First-principles data

Formula, Symmetry, System, Method, Remark, Result
N2SiSr, P2_1/c, "neutral strontium vacancy (V_{Sr}), 32-atom host supercell, chemical potentials taken from the elemental phases", DFT-r2SCAN, doubtful: it includes the strain energy of another functional's geometry, E_form 6.11 eV
In5GaN6, P31m, "Hg substituting for In (site 2 of 2), 1 in 15", r2SCAN+rVV10, "doubtful: the moment doesn't fit the electron count, so bands are partly filled on this k-mesh", cell spin magnetic moment 0.778 μ_B; highest spin moment of any atom 0.094 μ_B
Fe, -, "(110) slab, ~11 Å thick", DFT-PBE, doubtful, density of states within about 0.2 eV of the Fermi energy 1.793 states/eV per atom
HfS4V, P2/m, "free-standing 2D crystal, layer count 1", optB88-vdW, -, density of states within about 0.2 eV of the Fermi energy 0.473 states/eV per atom; spin polarisation near the Fermi level 89.03 %; highest spin moment of any atom 1.044 μ_B